Calculated properties

Sr-122 [I4/mmm, No. 139], (1 0 1) slab, film thickness 7.5 Å; PBE; density of states within about 0.2 eV of the Fermi energy: 0.792 states/eV per atom; spin polarization ratio near the Fermi energy: -13.32 %; max. atomic spin moment m$_{s}$: 2.044 μB
W$_{6}$C$_{5}$ [C2/m, No. 12], (1 1 0) slab, film thickness 8.7 Å; r2SCAN; density of states within about 0.2 eV of the Fermi energy: 0.325 states/eV per atom